Simulation summary

| formula | symmetry | functional | result |
|---|---|---|---|
| rock-salt LaSe | Fm-3m | r2SCAN+rVV10 | ε_1 at 633 nm -1.3; imaginary permittivity ε″ at 633 nm 2.5 |
| BaAgZn3 | Fmm2 | r2SCAN meta-GGA | principal EFG component V_zz at the Ba site -1.02 ×10²¹ V/m²; EFG asymmetry (Ba) 0.71; Ba quadrupolar coupling magnitude 5.82 MHz; highest NQR transition frequency for Ba 3.15 MHz; principal EFG component V_zz at the Ag site 4.71 ×10²¹ V/m²; EFG asymmetry (Ag) 0.59 |